Compound	Case	Theory	Ground-state q_Bader(Y) [e]	Change in Y Bader charge relative to the perfect crystal [e]
C-type yttrium(III) oxide	Zr atom occupying an Y lattice site, charge +1, on the Y site with 6 O at 2.25 to 2.33 Å, atom: Y with 6 O at 2.25 to 2.37 Å, 3.5 Å from the defect	r2SCAN	2.21	0.00